Computed values

compound & symmetry & functional & mean atomic volume [Å³/atom] \\
\hline
ordered InAs$_{0.5}$P$_{0.5}$ & #115 & r2SCAN+D3(BJ) & 26.7 \\